crystal	space group	case	method	E_ads^RPA(OH) [eV]	adsorption energy ΔE_ads of O at the random-phase approximation (RPA) level [eV]	E_ads(O) − E_ads(OH) (RPA) [eV]
NiRhBi4	Cm	(100) surface	RPA, on RPBE's structures	0.61	1.66	1.05